With RPBE on r²SCAN geometries, we obtain for interstitial Cu diffusion in tetragonal Ta (P4$_{2}$/mnm) (remark: not checked against measurements) a solution energy at the highest saddle (against bulk Cu) of 3.29 eV.

With RPBE on r²SCAN geometries, we obtain for interstitial Mo diffusion in hexagonal TiB$_{2}$ (P6/mmm) (remark: not checked against measurements; may not be converged with the cell's size) a solution energy at the highest saddle (against bulk Mo) of 13.16 eV.

Calculations on interstitial Ru diffusion in hexagonal ZrB$_{2}$ (P6/mmm) with RPBE on r²SCAN geometries (remark: not checked against measurements; may not be converged with the cell's size) yield a solution energy at the highest saddle (against bulk Ru) of 10.90 eV.

Calculations on interstitial Sn diffusion in tetragonal MoSi$_{2}$ (I4/mmm) with DFT-r2SCAN (remark: not checked against measurements; may not be converged with the cell's size; a lower, disordered structure isn't counted) yield a solution energy at the highest saddle (against bulk Sn) of 9.87 eV.